Calculated properties

Crystal & System & Theory & Remark & XPS chemical shift ΔEb of the O 1s level relative to its mean in the defect-free film [eV] \\
\hline
InGaZnO₄ in the amorphous phase & O atom (neighbours Ga at 1.82 Å (which has 4 O), Ga at 1.89 Å (4 O), In at 2.12 Å (6 O); 2.58 Å from the defect) at interstitial H (charge -1; as H on metal; nearest metals Ga at 1.7 Å, Zn at 1.7 Å, Zn at 2.7 Å, Ga at 3.3 Å and Ga at 3.3 Å) & LAK ΔSCF on r2SCAN geometries & not checked against measurements; a learned potential made the glass; usually not the lowest form at this charge; includes a lasting rearrangement of the glass; without the cell's charged background, about 0.2 eV higher per unit of positive charge & -0.13 \\